Calculated properties

Compound, System, Method, "avg. Hf bond length, mid-domain [Å]", "avg. Zr bond length, mid-domain [Å]", Mean bond distance around Hf atoms at the domain wall [Å], Mean bond distance around Zr atoms at the domain wall [Å], Mean bond length of Hf at the moving wall's transition state [Å], Mean bond length of Zr at the moving wall's transition state [Å]
180° domain wall on the (100) plane of Pca2_1 Hf₀.₅Zr₀.₅O₂, "with the tetragonal pattern kept and the polar layers in register, cations ordered in planes that alternate along c", r2SCAN+rVV10, 2.144, 2.160, 2.138, 2.156, 2.170, 2.145